Computed values

amorphous oxide of In and Ga in the atomic ratio 3:1, In atom (bonded to 6 O at 2.04 to 2.33 Å), defect-free, melt-quenched sample 6
functional: LAK on r2SCAN geometries
remark: such values missed their lab check, which had only other elements; a learned potential made the glass; the sign means little, as η is near 1
¹¹⁵In quadrupolar coupling constant C_Q: 239 MHz

amorphous oxide of In and Zn in the atomic ratio 1:1, 14 O atoms (those within 4 Å of the defect) at an O vacancy holding one H (charge -1; as H on metal; the missing O was bonded to 1 In and 2 Zn; nearest metals Zn at 1.7 Å, Zn at 1.9 Å, In at 2.1 Å, Zn at 3.3 Å and Zn at 3.5 Å)
functional: DFT-r2SCAN
remark: not checked against measurements; a learned potential made the glass; it may ionize in a larger cell; metals trap two of the electrons, and in HSE06 such forms are almost never as stable as charge +1; without the cell's charged background, about 0.2 eV higher per unit of positive charge
mean O 1s binding energy shift in the initial-state approximation, relative to the same atoms without the defect: 0.04 eV